Calculated properties

RPBE run on Mn impurity in the Σ = 7 (0001) twist grain boundary of hcp ruthenium, 0.75 solute atoms per nm² (remark: the same calculation in r2SCAN missed its lab check) finished: minimum segregation energy over all sites, relative to the most stable bulk Ru site (negative if bound) = -0.20 eV